DFT results

With PBEsol, we obtain for AuAlS2 (space group P2/c) an electron effective mass of 0.25 mₑ.
With optB86b-vdW, we obtain for the (010) surface of YB2C (space group Pbam) (6.8 Å film) a work function Φ of 3.51 eV.
Calculations on a Sb-for-S substitution in sulfur trioxide (space group P2₁/c, monoclinic) (1 out of 8) with HISS yield a calculated energy gap between occupied and unoccupied states of 3.541 eV, a net spin magnetization integrated over the cell of 1 Bohr magnetons and a largest on-site spin moment of 0.861 Bohr magnetons.
With r²SCAN+rVV10, we obtain for Na₆CrFeSi₂C₂O₁₄ (space group Pm, monoclinic) (remark: not the ground state) a magnetization M of 0.31 μ_B/atom.